With PBEsol, we obtain for YAl₂GaN₄ [Cmmm] an incompressibility of 216 GPa.